First-principles data

LDA gives the V$_{\mathrm{Ge}}^{0}$ defect (site 9 of 12) in SnGe$_{12}$Si (R3m, no. 160) (42-atom supercell, elemental reference states) (remark: doubtful: it includes the strain energy of another functional's geometry) a defect formation enthalpy ΔH$_{f}$ of 2.7 eV. PET-OMat-S (machine-learned potential) gives a neutral Al vacancy in Ti2Co3Al (P4/mmm) (24-atom cell, from the pure elements) a defect formation enthalpy ΔH$_{f}$ of 2.8 eV. r2SCAN+SOC gives a neutral Sn vacancy in Hf5AlSn2 (C2/c) (32-atom cell, from the pure elements) (remark: doubtful: it includes the strain energy of another functional's geometry) a defect formation enthalpy ΔH$_{f}$ of 3.7 eV. r2SCAN gives a neutral P vacancy in YPd4P2 (P42/mnm) (28-atom cell, from the pure elements) a defect formation enthalpy ΔH$_{f}$ of 2.1 eV. PBEsol gives the V$_{\mathrm{Y}}^{0}$ defect (site 1 of 2) in Y$_{8}$InSn$_{5}$ (I$\bar{4}$, no. 82) (28-atom supercell, elemental reference states) a defect formation enthalpy ΔH$_{f}$ of 2.8 eV. optPBE-vdW gives a neutral Cl vacancy in Rb2PdF2Cl2 (Pmm2) (28-atom cell, from the pure elements) (remark: doubtful: it includes the strain energy of another functional's geometry) a defect formation enthalpy ΔH$_{f}$ of 2.6 eV. LDA gives the V$_{\mathrm{Cu}}^{0}$ defect in CuH$_{3}$NCl (I2$_{1}$3, no. 199) (48-atom supercell, elemental reference states) (remark: doubtful: it includes the strain energy of another functional's geometry) a defect formation enthalpy ΔH$_{f}$ of 1.6 eV. LDA predicts that a neutral I vacancy in Cs2NbCl4I2 (I4/mmm) (36-atom cell, from the pure elements) (remark: doubtful: it includes the strain energy of another functional's geometry) has a defect formation enthalpy ΔH$_{f}$ of 2.5 eV. PBEsol gives the V$_{\mathrm{Fe}}^{0}$ defect (site 1 of 3) in Hf$_{2}$Fe$_{7}$ (C2/m, no. 12) (36-atom supercell, Hf-rich conditions) a defect formation enthalpy ΔH$_{f}$ of 2.2 eV. PBEsol predicts that the V$_{\mathrm{Mg}}^{0}$ defect (next to 1 Ag, 4 Au, 6 Mg and 3 Rh) in Mg$_{4}$RhAu$_{2}$Ag (R$\bar{3}$m, no. 166) (32-atom supercell, elemental reference states) has a defect formation enthalpy ΔH$_{f}$ of 1.4 eV. PET-OMat-S (machine-learned potential) gives the Sn$_{\mathrm{Au}}^{0}$ defect in AuSn$_{4}$Sb$_{3}$ (Pmn2$_{1}$, no. 31) (32-atom supercell, elemental reference states) a defect formation enthalpy ΔH$_{f}$ of 0.9 eV. LDA predicts that the Ni$_{\mathrm{Ge}}^{0}$ defect in SrNiSn$_{2}$Ge (I4mm, no. 107) (25-atom supercell, elemental reference states) (remark: doubtful: it includes the strain energy of another functional's geometry) has a defect formation enthalpy ΔH$_{f}$ of 1.2 eV. PET-OMat-S (machine-learned potential) predicts that the Al$_{\mathrm{Sb}}^{0}$ defect (site 3 of 4) in In$_{2}$AlAsSb$_{2}$ (P3m1, no. 156) (36-atom supercell, elemental reference states) has a defect formation enthalpy ΔH$_{f}$ of 2.0 eV. MACE-MPA-0 (machine-learned potential) predicts that the H$_{\mathrm{i}}^{0}$ defect in barium nitride hydride (Ba$_{2}$NH) (R3m, no. 160) (28-atom supercell, elemental reference states) has a defect formation enthalpy ΔH$_{f}$ of -0.6 eV. MACE-MPA-0 (machine-learned potential) gives the V$_{\mathrm{W}}^{0}$ defect (site 1 of 3) in W$_{3}$MoC$_{2}$ (P2/m, no. 10) (36-atom supercell, elemental reference states) a defect formation enthalpy ΔH$_{f}$ of 2.5 eV. rVV10 predicts that the V$_{\mathrm{S}}^{0}$ defect (site 1 of 2) in TiMo$_{3}$S$_{2}$Te$_{6}$ (P3m1, no. 156) (36-atom supercell, elemental reference states) (remark: doubtful: a reported test of magnetic order or of stability may not show what is said of it) has a defect formation enthalpy ΔH$_{f}$ of 2.9 eV.